| Compound | Symmetry | System | Theory | Remark | E_form [eV] |
|---|---|---|---|---|---|
| Al₂Ga₂NP₃ | R3m | neutral antisite P on the N sublattice, 32-atom cell, from the pure elements | HSE06 hybrid DFT | doubtful: it includes the strain energy of another functional's geometry | -0.67 |